Q: What does r2SCAN+rVV10 give for the (010) surface plane of monoclinic WNbGe2Si2 [Cm, No. 8] (9.8 Å film)?
A: The work function Φ is 4.7 eV.

Q: What does GGA-PBE give for the (100) surface plane of orthorhombic NiPdGe2 [Pmn2_1, No. 31] (7.1 Å film)?
A: The work function Φ is 4.4 eV.

Task: estimate the GGA-PBE result for trigonal ordered Cs0.5K1.5PtC2 [P3m1, No. 156].
Answer: cell volume per atom 26 Å³/atom

Task: estimate the PW91 result for cubic Zn2CuY [Fm-3m, No. 225].
Answer: cell volume per atom 17 Å³/atom